Calculated properties

1. Pt2 Si1 Sr1(11-20) slab (P6_222), thickness t = 4.1 Å: HSE06 hybrid DFT near-Fermi-level density of states (DOS, window half-width ≈ 0.2 eV) 0.276 states/eV per atom
2. Ba4Pt4In2SnPbGe8 (I4mm): MACE-MPA-0 (machine-learned potential) Hill-averaged shear modulus G_H 26.55 GPa, Hill-averaged Young's modulus 69.87 GPa, ω_max(Γ) of the simulation cell 191.9 1/cm, formation energy referenced to the P4mm phases of Ba2Pt2InSnGe4 and Ba2Pt2InPbGe4 0.046 meV/atom, VRH Poisson's ratio 0.316, v_L (polycrystal) 3.418 km/s
3. B2 C2 Sr1(100) slab (P4/mbm), thickness t = 8.1 Å: HSEsol+SOC electron affinity χ 3.1 eV
4. C1 Ge3 Si2 (P3m1), Al_Si (site 1 of 2), site fraction 1/18: r2SCAN meta-GGA a-axis length 3.713 Å, c-axis lattice parameter 9.223 Å, mean dopant–neighbour distance over the 4 closest atoms 2.366 Å, relative change in volume per atom 0.294 %
5. Ca2 H6 Ru1 (Fm-3m), La_Ca, site fraction 1/8: r2SCAN meta-GGA theoretical maximum gap around the Fermi energy 2.704 eV, theoretical ε(lowest unoccupied) − ε(highest occupied) 0.000 eV
6. Ag1 Ca5 Pd4(110) slab (P4/mmm), thickness t = 5.0 Å: HSE06 hybrid DFT near-Fermi-level density of states (DOS, window half-width ≈ 0.2 eV) 0.331 states/eV per atom
7. In2 La1 Ni9(100) slab (P4/mbm), thickness t = 8.2 Å: AM05 (remark: doubtful: it includes the strain energy of another functional's geometry) γ_surf 2.2 J m⁻²
8. As1 Ba1 O6 Sb1(11-20) slab (P312), thickness t = 10.3 Å: DFT (PBEsol) electron affinity χ 4.5 eV
9. Ag1 Al1 Au4 Zn2 (R-3m), neutral Au_Zn, 32-atom supercell: r2SCAN meta-GGA maximum atomic displacement in the host lattice 0.243 Å
10. Pb6 S2 Se3 Te1 (P-3m1), neutral Te_S, relative to the pure elements, supercell of 48 atoms: r2SCAN+rVV10+SOC (remark: doubtful: it includes the strain energy of another functional's geometry) formation enthalpy 0.5 eV
11. Br3 Ca1 Cs1 (Cmcm): BLYP theoretical smallest valence-to-conduction band gap at the same k-point 4.271 eV
12. Cu3 Pd8 (C2/m): MEAM (force field) atomic volume 14 Å³/atom
13. Cd3ZnSe2Te2 (Pmm2): HLE17 theoretical maximum gap around the Fermi energy 1.271 eV, theoretical ε(lowest unoccupied) − ε(highest occupied) 1.271 eV
14. tetragonal Mg2TiO4, Sb_Mg (4-fold site), site fraction 1/8: HSE06 hybrid DFT theoretical maximum gap around the Fermi energy 1.684 eV, theoretical ε(lowest unoccupied) − ε(highest occupied) 1.594 eV, total magnetization of the cell 1 μ_B, maximum local spin moment 0.442 μ_B
15. Sn4 Ti7 (C2/m), Ga_Sn (10-fold site), site fraction 1/12: HSE06 hybrid DFT near-Fermi-level density of states (DOS, window half-width ≈ 0.4 eV) 0.593 states/eV per atom
16. BaMgS2O8 (R-3), Nb substituting for S, 1 in 8: SevenNet-l3i5 (machine-learned potential) substitution energy -0.7 eV
17. Hf1 K2 Li2 Se4(010) slab (C2/m), thickness t = 4.0 Å: N12-SX (remark: doubtful: it includes the strain energy of another functional's geometry) γ_surf 0.3 J m⁻²
18. Pd8PtTe6 (Cm), close pair: SevenNet-0 (machine-learned potential) pair interaction energy (negative = attractive) 0.004 eV
19. hexagonal Gd2O3 (P-3m1), F substituting for O (6-fold site), 1 in 18: DFT (PBEsol) a-axis length 3.730 Å, c-axis lattice parameter 5.816 Å, mean dopant–neighbour distance over the 6 closest atoms 2.689 Å, relative change in volume per atom 1.154 %
20. Al3 As3 In1 Sb1 (C2): r2SCAN meta-GGA a-axis length 8.359 Å, b-axis lattice constant 11.82 Å, c-axis lattice parameter 4.175 Å
21. Mo1 Re1 S3 Se3 Ti1 (Cm): r2SCAN+rVV10 near-Fermi-level density of states (DOS, window half-width ≈ 0.4 eV) 0.168 states/eV per atom
22. MgZn4S4Te (R3m): PET-MAD-S 1.6 (machine-learned potential) Hill-averaged shear modulus G_H 28.51 GPa, Hill-averaged Young's modulus 74.47 GPa, C11 103.8 GPa, C12 47.79 GPa, C13 37.81 GPa, C33 121.4 GPa
23. LaIr2GaGe (P4/nmm), (100) surface, 6.3 Å film: r2SCAN+D3(BJ) WF 3.9 eV
24. La1 Na2 S4 Y1 (P2/m): DFT (PBEsol) Hill-averaged shear modulus G_H 27.90 GPa, Hill-averaged Young's modulus 69.36 GPa, VRH Poisson's ratio 0.243, v_L (polycrystal) 4.805 km/s, aggregate shear-wave velocity V_S 2.799 km/s, Debye temperature (elastic) 323.0 K
25. TaIrNiZn (I-4m2): PBEsol+DMFT largest long-lived d-shell local moment in the paramagnetic state 0.060 μ_B, largest instantaneous d-shell magnetic moment 1.017 μ_B
26. Ag7 Pd2 (P-62m), Li_Ag (13-fold site), site fraction 1/21: r2SCAN meta-GGA a-axis length 7.858 Å, c-axis lattice parameter 2.826 Å, mean dopant–neighbour distance over the 13 closest atoms 2.911 Å, relative change in volume per atom -0.459 %
27. SrSeO3 (Pnma): TM theoretical E_gap 4.1 eV
28. Ag2 Ba3 (R-3), Ca_Ba (14-fold site), site fraction 1/18: HSE06 hybrid DFT near-Fermi-level density of states (DOS, window half-width ≈ 0.4 eV) 0.801 states/eV per atom
29. Cu2 Nb3(110) slab (I4/mmm), thickness t = 9.2 Å: DFT (PBEsol) γ_surf 2.2 J m⁻²
30. Hf2 Se4 Sn1 Te2 (P3m1), La_Hf (next to 6 Se), site fraction 1/8: r2SCAN meta-GGA near-Fermi-level density of states (DOS, window half-width ≈ 0.4 eV) 0.232 states/eV per atom
31. Al1 Si2 Y1(10-11) slab (P-3m1), thickness t = 10.1 Å: HSE06 hybrid DFT WF 4.3 eV
32. Ti4AlSiC2 (P-6m2), (11-20) surface, 7.6 Å film: r2SCAN meta-GGA near-Fermi-level density of states (DOS, window half-width ≈ 0.2 eV) 0.544 states/eV per atom